Relaxed structures from a DFT study of cleavage through a sheet of interstitial H in the (0001) plane of SiC (P63mc); 4H polytype, 12.2 H per nm² or 1 per primitive cell of the plane, neutral cell, cut between atomic planes 1.89 Å apart, with Si outermost on one side and C on the other

They can include metastable forms, forms that only their symmetry keeps from distorting, and reference structures, such as a clean host or a free molecule. Many lattices were held, and may come from another functional. Learned potentials proposed many of the starting structures, and made any amorphous part.

A periodic cell of the crystal with a sheet of the guest (8 C, 1 H and 8 Si atoms), relaxed in r2SCAN with its height free:
17
Lattice="3.0765 0 0 1.5382 2.6643 0 0 0 20.3185" pbc="T T T"
C 1.538 0.888 1.03
Si 0 0 1.669
C 0 0 3.558
Si 3.076 1.776 4.19
C 3.076 1.776 6.082
Si 0 0 6.708
C 0 0 8.594
Si 1.538 0.888 9.227
C 1.538 0.888 11.119
Si 0 0 11.745
C 0 0 13.631
Si 3.076 1.776 14.265
C 3.076 1.776 16.158
Si 0 0 16.785
C 0 0 18.663
Si 1.538 0.888 19.36
H 3.076 1.776 20.052

A slab (8 C, 1 H and 8 Si atoms, net moment 1 μB), relaxed in r2SCAN with the first 4 atoms held:
17
Lattice="3.0765 0 0 1.5382 2.6643 0 0 0 30.8" pbc="T T F"
C 1.538 2.663 13.798
Si 1.538 0.887 14.429
C 1.538 0.887 16.323
Si 1.538 2.663 16.947
H 1.538 0.887 5.185
C 1.538 0.887 6.286
Si 1.538 2.663 6.875
C 1.538 2.663 8.76
Si 3.076 1.775 9.395
C 3.076 1.775 11.286
Si 1.538 2.663 11.913
C 1.538 2.663 18.832
Si 3.076 1.775 19.467
C 3.076 1.775 21.358
Si 1.538 2.663 21.984
C 1.538 2.663 23.876
Si 1.538 0.887 24.492
